## Sc4Bi2O in I4/mmm, (100) surface, 8.6 Å film
HISS results
work function: 3.5 eV

## Sc2Au3Ag, thin (110)-oriented layer, approx. thickness 12 Å, Zn instead of the outermost Ag
PBEsol results
work function: 4.3 eV

## GaAl3N3Sb in P3m1, free-standing 2D crystal, N = 2 layers
HISS+SOC results
remark: doubtful
work function: 4.8 eV

## ScMnSi, thin (100)-oriented layer, film thickness ~8 Å, plane indexed on the ordered lattice
PBEsol results
work function: 3.9 eV

## Ta5Mo2, thin (0001)-oriented layer, thickness ≈ 13 Å, indexed as {111} in the underlying cubic cell, V substituted for the outermost Ta
HSE06 results
remark: doubtful
work function: 3.9 eV

## Sr4Cu2Al3 in C2/m, (110) surface, 7.8 Å film
r2SCAN+SOC results
work function: 2.5 eV

## LaY5Bi6 in C2/m, (010) surface, film thickness 13.4 Å
r2SCAN results
work function: 3.9 eV

## ZrIrCu in Cmcm, (100) surface, film thickness 4.2 Å
r2SCAN+SOC results
work function: 4.6 eV

## ScZr4N5, thin (110)-oriented layer, thickness ≈ 10 Å, indexed as {210} in the underlying cubic cell, P substituted for the outermost N
BEEF-vdW results
work function: 4.6 eV

## TiV5 in Cmmm, (100) surface, film thickness 4.3 Å
optB88-vdW results
work function: 3.9 eV

## MgScCu2, thin (10-10)-oriented layer, roughly 11 angstroms thick, using the ordered phase's crystallographic axes, outermost copper atoms replaced by gold
SCAN+rVV10 results
work function: 4.2 eV

## Ti5AlSb2 in I4/mcm, (101) surface, film thickness 11.5 Å
BEEF-vdW results
work function: 4.0 eV

## Ta2AgAl3 in P6_3/mmc, (10-10) surface, film thickness 9.0 Å
PBEsol results
work function: 4.3 eV

## Ir5InAl4 in P4/mmm, (101) surface, film thickness 8.8 Å
r2SCAN+SOC results
work function: 4.1 eV

## Mg3YZn3 in P6_3/m, (0001) surface, film thickness 6.8 Å
PBEsol results
work function: 3.9 eV

## TiMoCu in P4/nmm, (100) surface, film thickness 7.8 Å
r2SCAN+D3(BJ) results
work function: 3.6 eV

## Zr2WGe2 in P4/mbm, (100) surface, 10.2 Å film
WC results
work function: 3.7 eV

## CaAgGa4 in C2/m, (110) surface, film thickness 10.2 Å
v2-sregTM results
remark: doubtful: the cells may differ in a second way, such as a distortion that only some of them made, so their differences needn't come from the stated change
work function: 4.1 eV

## LaRhGa in P4/nmm, (100) surface, film thickness 6.4 Å
HSE12s results
work function: 3.0 eV

## Mo in Pm-3n, (001) surface, 10.6 Å film
HSE06 results
work function: 4.1 eV
experiment: Mo (Im-3m): work function = 4.5 eV (single crystal, (001) face, thermionic emission)

## NbNi2Te2Se in P21/m, sheet, 1 layer
rVV10 results
work function: 4.8 eV

## La2Pd6Al in R-3m, (0001) surface, 5.8 Å film
r2SCAN results
work function: 4.0 eV

## LaIrIn2 in Cmcm, (010) surface, film thickness 5.1 Å
BEEF-vdW results
work function: 3.2 eV

## TaRh2Al, thin (110)-oriented layer, approx. thickness 10 Å, Ga instead of the outermost Al
PBEsol results
work function: 4.7 eV